First-principles data

When tetragonal WHfO4 in P4/mmm, No. 123 ((110) plane strained biaxially by +3%) is calculated with RPBE, the cell volume per atom is 11.1 Å3/atom.